Calculated properties

TiZnAl2 in P4/mmm, (101) surface by r2SCAN+rVV10 => surface energy σ 2.07 J/m^2
orthorhombic CaO10P2V2 in Fdd2, no. 43 by r2SCAN+U => energy released on reaction with ice 0.05 eV per molecule
rhombohedral manganese ruthenium gallium germanide (Mn2Ru4GaGe) in R-3m, no. 166 by r2SCAN, with independent particles => film extinction coefficient at 193 nm 2.19, film refractive index at 193 nm 1.53, thickness for OD 3 at 193 nm 50 nm
monoclinic Tb3Ga8 intermetallic in C2/m, no. 12 by DFT-r2SCAN => volume 19.9 Å³/atom
Bi3SbSe6 in P21/m by AMSET without the carriers' screening of phonons (r2SCAN's bands fitted to HSE06's, with spin-orbit coupling) => fraction of electron scattering due to polar phonons in the pure crystal at 600 K 88 %, best-to-worst-axis S²σ ratio at 600 K from AMSET, at the electron concentration that maximizes the best-axis S²σ 9.8, peak n-type thermoelectric power factor S²σ at 600 K along the most favorable axis, from AMSET 10.6 μW/(cm K²), electron conductivity σ_n at 600 K (10¹⁹ electrons/cm³, AMSET) 24 S/cm, μ_e (n = 10¹⁹ cm⁻³, 600 K, AMSET) 15 cm²/(V s)
CaAgBi in P63mc by r2SCAN+rVV10 => ΔH_f -0.65 eV atom⁻¹
TiNb4Mo3 in P4/mmm, temperature: 300 by PET-MAD, anharmonic (SCPH), static frequency at 300 K, on a structure that the potential relaxed and DFT didn't => lowest static optical phonon frequency at Γ (SCPH, ML potential, 300 K) 52 cm-1
YPt7Sb2 in I4/mmm by DFT-r2SCAN => net spin moment 0.00 μ_B/atom